Calculated properties

orthorhombic Ge₃Si₁₁ (space group Imm2, #44), at 3 gigapascals by DFT (PBEsol) → longest Ge–X distance (X = first-shell neighbor) 2.366 Å, volumetric change -3.112 %
orthorhombic GeSi₁₅ (space group Amm2, #38), (010) plane strained biaxially by +1% by r2SCAN meta-GGA → longest Ge–X distance (X = first-shell neighbor) 2.411 Å, strain along the (010) plane normal -0.446 %
monoclinic SnPbGe₂Si₁₆ (space group Pm, #6), (001) plane strained biaxially by +4.5% by DFT (PBE) → longest Ge–X distance (X = first-shell neighbor) 2.513 Å, strain along the (001) plane normal -1.582 %
monoclinic GeSi₃C₃Sn (space group Cm, #8), (100) plane strained biaxially by +0.5% by r2SCAN meta-GGA → longest Ge–X distance (X = first-shell neighbor) 2.499 Å, strain along the (100) plane normal -0.135 %
monoclinic Pt₂PdNiGe₄ (space group Pm, #6), at 3 gigapascals by DFT (PBE) → longest Ge–X distance (X = first-shell neighbor) 2.906 Å, volumetric change -2.080 %
monoclinic Mo₂Ti₂Si₃Ge (space group Pm, #6), (001) plane strained biaxially by +0.5% by DFT (PBEsol) → longest Ge–X distance (X = first-shell neighbor) 3.062 Å, strain along the (001) plane normal -0.496 %
orthorhombic W₃MoGeSi₇ (space group Amm2, #38), (010) plane strained biaxially by +3% by r2SCAN meta-GGA → longest Ge–X distance (X = first-shell neighbor) 2.726 Å, strain along the (010) plane normal -1.431 %
orthorhombic Si₂GeO₆ (space group C222, #21), (001) plane strained biaxially by +2.25% by DFT (PBEsol) → longest Ge–X distance (X = first-shell neighbor) 1.736 Å, strain along the (001) plane normal -2.893 %
thortveitite-type In₂Ge₂O₇ (space group C2/m, #12), (001) plane strained biaxially by +1.5% by DFT (PBEsol) → longest Ge–X distance (X = first-shell neighbor) 1.767 Å, strain along the (001) plane normal -1.644 %
Ge2Bi2Te5 (space group Cm), -1.6% biaxial strain in the (001) plane by DFT (PBEsol) → longest Ge–X distance (X = first-shell neighbor) 3.259 Å, strain along the (001) plane normal 0.827 %
W3GeSi5 (space group Fmm2), +3% biaxial strain in the (001) plane by DFT (PBEsol) → longest Ge–X distance (X = first-shell neighbor) 2.721 Å, strain along the (001) plane normal -0.988 %
orthorhombic SnGeSi (space group Imm2, #44), +3% strain applied along the [100] axis by r2SCAN meta-GGA → longest Ge–X distance (X = first-shell neighbor) 2.614 Å, average lateral strain -0.642 %